r2SCAN+rVV10 run on β-Si3N4(0001) with 6.0 OH/nm² and 6.0 NH/nm², band of the rock of CH3 bonded to N (the 2nd highest in wavenumber of 3 such; 3 modes per cell) at the reacting site after the step O-H* + Hf(NMe2)4 → O-Hf(NMe2)3* + HNMe2, lateral cell size 1.5 nm² (remark: such values missed their lab check in r2SCAN+rVV10; the product may have lower forms) finished: intensity-weighted ⟨ν̃_harm⟩ = 1151 1/cm, ν̃_harm with H replaced by ²H = 924 1/cm
r2SCAN+rVV10 run on (101) surface of α-cristobalite SiO2 with 4.9 Q³ silanols/nm², band of the symmetric Al-O stretch of OH bonded to Al (mixed with the Al-O stretch of O bonded to Al and Si; bend of OH bonded to Al; one mode per cell) at the reacting site before the step Al-O-H* + Hf(NMe2)4 → Al-O-Hf(NMe2)3* + HNMe2 (earlier: AlMe3 monomer binds at O-H and loses Me as CH4, then H2O replaces the grafted group's Me with OH, releasing CH4 (twice)), lateral cell size 1.6 nm² (remark: such values missed their lab check in r2SCAN+rVV10; less sure, as it couples to atoms that were held) finished: harmonic vibrational frequency = 793 1/cm, ν̃_harm with H replaced by ²H = 770 1/cm